Simulation summary

Calculations on Y$_{Hf}$ in ordered Hf$_{0.5}$Zr$_{0.5}$Zn$_2$ (space group F$\bar{4}$3m) (1 in 4) with r2SCAN-L (remark: doubtful: it includes the strain energy of another functional's geometry) yield a substitution energy of -0.09 eV.
With HSE06+D3(BJ), we obtain for HfVBr6 (space group P-31m) a theoretical widest gap in the density of states around E$_F$ of 2.272 eV, a theoretical HOMO-LUMO gap of 2.272 eV and a largest local spin magnetic moment μ$_{spin}$ of 2.589 μB.
Calculations on La2NiPdZn (space group Cm) with MACE-MPA-0 (machine-learned potential) yield a G$_H$ of 18.24 GPa, a Hill Young's modulus E$_H$ of 50.06 GPa, a ΔH$_{mix}$ relative to La$_2$Ni$_2$Zn (Immm) and La$_2$Pd$_2$Zn (Immm) of 0.801 meV atom⁻¹, a Poisson's ratio (Voigt–Reuss–Hill average) of 0.372, an aggregate compressional wave velocity V$_P$ of 3.425 km/s and a polycrystalline transverse sound velocity of 1.545 km/s.
Calculations on W$_{Ta}$ (site 2 of 3) in tantalum niobium nitride (Ta$_6$NbN$_7$) (space group Pm) (1 in 12) with MS-B86bl yield a density of states N(E) averaged over approximately E$_F$ ± 0.4 eV of 0.100 states/eV per atom.
Calculations on a (110) slab of Ti$_2$MoCu intermetallic (space group P4/mmm) (4.5 Å film) with PET-MAD-S 1.6 (machine-learned potential) yield a surface energy σ of 2.30 J/m².
Calculations on the (100) orthorhombic silver indium disulfide surface (3.5 Å film) with PBEsol yield a surface energy σ of 0.35 J/m².
With HSE06, we obtain for a (010) slab of gallium titanium oxide (Ga$_2$Ti$_2$O$_7$) (space group P2$_1$/c) (4.9 Å film) a mean distance to the closest neighbouring atom of 1.835 Å, a slab thickness between the outermost nuclei of 3.851 Å and a shortest interatomic distance of 1.778 Å.
Calculations on magnesium iridium oxide (MgIr$_2$O$_6$) (space group P4$_2$/mnm) with MACE-MPA-0 (machine-learned potential) yield a C44 of 76.89 GPa and a Poisson's ratio (Voigt–Reuss–Hill average) of 0.342.
With PBEsol, we obtain for As$_{Pd}^{×}$ in Ba$_2$Pd$_6$GeAs (space group R$\bar{3}$m) (30-atom cell) a mean radial displacement of the defect's first coordination shell (positive outward) of 0.034 Å and a maximum atomic displacement in the host lattice of 0.230 Å.
With PET-OMat-S (machine-learned potential), we obtain for Pd3PtAu2Zn2 (space group I4mm) a compression modulus of 150 GPa.
With PBEsol, we obtain for As$_{Au}$ in δ-AuSn (1 in 16) a substitution energy of 0.89 eV.
Calculations on V$_{O}^{×}$ in LiH$_3$N$_3$C$_3$O$_3$Cl (space group R3m) (28-atom cell, from the pure elements) with vdW-DF2 (remark: doubtful: it includes the strain energy of another functional's geometry) yield a formation energy E$_f$ of 3.82 eV.
With r2SCAN, we obtain for N$_{i}^{×}$ in Sc$_3$Pt$_2$Ag$_3$ intermetallic (space group P31m) (24-atom cell) a density of states N(E) averaged over approximately E$_F$ ± 0.4 eV of 0.488 states/eV per atom.
With HSE06, we obtain for Rb$_2$Sb$_2$Al$_2$O$_7$ (space group P$\bar{3}$m1) a theoretical minimum vertical band gap of 4.805 eV.
With r2SCAN, we obtain for Zn$_2$CdInGa$_2$ intermetallic (space group P4mm) a density of states N(E) averaged over approximately E$_F$ ± 0.4 eV of 0.348 states/eV per atom.
Calculations on Na substituting for Pt in PtCu3 (space group Pm-3m) (25% Na) with TM yield a density of states N(E) averaged over approximately E$_F$ ± 0.4 eV of 0.351 states/eV per atom.
Calculations on the (110) surface of NH4At (space group P-43m) (9.2 Å film) with HISS yield a valence band maximum below the vacuum level of 5.64 eV.
Calculations on As$_{Sn}$ in calcium palladium tin silicide (Ca$_2$Pd$_4$SnSi$_3$) (space group P$\bar{4}$m2) (1 in 4) with PBEsol yield a substitution energy of -0.05 eV.
Calculations on TiCo$_3$Ni$_5$ intermetallic (space group Imm2) with EAM (force field) yield a compression modulus of 165 GPa.
With r2SCAN, we obtain for V$_{Zn}^{×}$ (next to 3 S and 1 Se) in Mg$_2$Zn$_3$S$_4$Se (space group Cm) (30-atom cell) (remark: doubtful: the moment doesn't fit the electron count, so bands are partly filled on this k-mesh) a total spin magnetic moment of the cell of 1.667 μB and a largest local spin magnetic moment μ$_{spin}$ of 0.380 μB.
Calculations on Zn$_{Ge}$ (site 2 of 2) in ordered CoGe$_{0.5}$Si$_{0.5}$ (space group R3) (1 in 8) with PBEsol (remark: doubtful) yield a substitution energy of 0.35 eV.
Calculations on a neutral Cr vacancy in Mn2Cr3GaS8 (space group R-3m) (28-atom cell) with vdW-DF yield a total spin magnetic moment of the cell of 2 μB and a largest local spin magnetic moment μ$_{spin}$ of 3.942 μB.
With r2SCAN, we obtain for Ge$_{Sn}$ in lanthanum iridium tin antimonide (LaIr$_2$SnSb) (space group Cmme) (1 in 6) a substitution energy of -0.17 eV.
Calculations on Zr$_3$AlC$_2$ MAX phase with HSE06 yield a density of states N(E) averaged over approximately E$_F$ ± 0.4 eV of 0.217 states/eV per atom.